Calculated properties

Au2Ba3I2O4Sr (Cm, No. 8) | HSEsol (remark: doubtful: it includes the strain energy of another functional's geometry) | energy of mixing from Ba2AuO2I and Sr2AuO2I in the R-3m structure: 5.184 meV/atom